We ran BEEF-vdW on a Vac$_\text{Ga}^{0}$ center (next to 1 Ga and 2 Si) in monoclinic Ga$_4$Ba$_3$Si$_2$ [No. 12] (27-atom cell, from the pure elements) (remark: doubtful: it includes the strain energy of another functional's geometry) and found that its formation energy is 1.6 eV.
When a neutral Mg vacancy in SrMgGaGe2 [I-4m2] (25-atom cell, from the pure elements) is calculated with DFT (PBEsol), the formation energy is 1.1 eV.
We ran r2SCAN meta-GGA on a Vac$_\text{La}^{0}$ center (site 1 of 5) in tetragonal InY$_3$La$_{12}$ [No. 123] (32-atom cell, from the pure elements) (remark: doubtful: the cells may differ in a second way, such as a distortion that only some of them made, so their differences needn't come from the stated change) and found that its formation energy is 1.2 eV.
We ran r2SCAN meta-GGA on a neutral Mg vacancy (14-fold site) in Mg5AgZn2 [Fmmm] (32-atom cell, from the pure elements) and found that its formation energy is 1.3 eV.
We ran DFT (PBEsol) on a neutral C interstitial in Ti3GeN [Cmcm] (30-atom cell, from the pure elements) and found that its formation energy is 1.8 eV.
When a neutral Mg-on-Fe antisite in MgFeRhPt [F-43m] (32-atom cell, from the pure elements) is calculated with r2SCAN meta-GGA, the formation energy is -1.3 eV.
We ran mBEEF on a Vac$_\text{Ga}^{0}$ center in tetragonal Bi$_5$GaBa$_2$ [No. 107] (32-atom cell, from the pure elements) (remark: doubtful: it includes the strain energy of another functional's geometry) and found that its formation energy is -0.1 eV.
We ran HSE06 hybrid DFT on a Vac$_\text{Ag}^{0}$ center in cubic AgLaMg$_2$ [No. 216] (64-atom cell, from the pure elements) (remark: doubtful: it includes the strain energy of another functional's geometry) and found that its formation energy is 1.4 eV.